First-principles data

When antimony at the titanium position (Sb$_{\mathrm{Ti}}$) (3-fold site) in titanium aluminum carbide 312 (Ti$_{3}$AlC$_{2}$) (space group P6$_{3}$/mmc) (on 1 of 24 sublattice sites) is calculated with PET-OMat-S (machine-learned potential), the ΔE$_{sub}$ is 4.3 eV. When carbon at the oxygen position (C$_{\mathrm{O}}$) (next to 2 Sb) in Ba$_{3}$AlSb$_{2}$O$_{9}$ (space group P-3m1) (on 1 of 18 sublattice sites) is calculated with DFT-HSE06, the ΔE$_{sub}$ is 6.6 eV. When W substituting for As in Cu3AsS4 (space group Pmn21) (1 in 4) is calculated with DFT-r2SCAN, the ΔE$_{sub}$ is -0.9 eV. When Se substituting for O (site 2 of 3) in HgZn3O4 (space group Pmn21) (1 in 16) is calculated with SevenNet-l3i5 (machine-learned potential), the ΔE$_{sub}$ is 1.8 eV. We ran rev-vdW-DF2 on hydrogen at the oxygen position (H$_{\mathrm{O}}$) in cubic inverse perovskite Ca$_{3}$GeO (on 1 of 7 sublattice sites) (remark: doubtful: it includes the strain energy of another functional's geometry) and found that its ΔE$_{sub}$ is 6.5 eV. When selenium at the oxygen position (Se$_{\mathrm{O}}$) (next to 4 Sr) in Sr$_{2}$Ru$_{2}$O$_{7}$ (space group I4$_{1}$/amd) (on 1 of 28 sublattice sites) is calculated with DFT-PBEsol (remark: doubtful), the ΔE$_{sub}$ is 3.9 eV. We ran DFT-HSE06 on yttrium at the cadmium position (Y$_{\mathrm{Cd}}$) in cadmium indate (CdIn$_{2}$O$_{4}$) (space group I4$_{1}$/amd) (on 1 of 4 sublattice sites) (remark: doubtful: it includes the strain energy of another functional's geometry) and found that its ΔE$_{sub}$ is -4.9 eV. When bromine at the chlorine position (Br$_{\mathrm{Cl}}$) in rhombohedral yttrium oxychloride (on 1 of 8 sublattice sites) is calculated with DFT (LDA) (remark: doubtful: it includes the strain energy of another functional's geometry), the ΔE$_{sub}$ is 0.4 eV.